First-principles data

Crystal	Symmetry	System	Method	Remark	Magnetization M [μ_B/atom]
HgCuO₂(010) slab	C2/m	6.0 Å film	r2SCAN	-	0.00
Ir2Co4Ni	Imm2	-	PBEsol	doubtful: it relaxed to a cell whose proportions differ from the given one's by over 8%	0.78
SnFe₃Ge	-	slab model of the (101̄1) surface, about 8 Å thick (on the ordered crystal's own axes), with Ru for the outermost Fe	PBEsol	-	0.97
tetragonal gadolinium niobate(101) slab	-	4.7 Å film	r2SCAN+SOC	-	1.16
Co₆BSn₂	Fm3̄m	-	r2SCAN	doubtful	0.40
FeAl (iron monoaluminide)	Imma	(110) surface plane, 9.6 Å film	PBEsol	-	0.87
L12 Ni₃V	-	-	r2SCAN	-	0.28
CaCo2B2N	I4/mmm	-	HSE06	-	0.21